Measurements on Fe3O4 (Fd-3m) find a = 8.394 Å (magnetite, natural mineral from schist) and a density of 5.2 g/cm³ (293 K).
Q: What does r2SCAN give for magnetite (Fe3O4) [Fd-3m]?
A: The lattice parameter along the a axis is 8.350 angstrom, the mass density is 5.284 g/cc, the average nearest-neighbor distance is 1.925 angstrom, the shortest O–neighbor distance in the first coordination shell is 1.875 angstrom and the distance from oxygen to the furthest atom in its first coordination sphere is 2.049 angstrom.

Task: estimate the r2SCAN result for rhombohedral ScVCr2O6 [R3] (remark: not the ground state).
Answer: lattice parameter along the a axis 5.105 angstrom, lattice parameter c 13.72 angstrom, mass density 4.759 g/cc and average nearest-neighbor distance 1.985 angstrom